Simulation summary

We ran r2SCAN on rhombohedral B2PSb in #160 (uniaxially strained by +2% along [11-20]) and found that its mean atomic volume is 15.1 A^3/atom.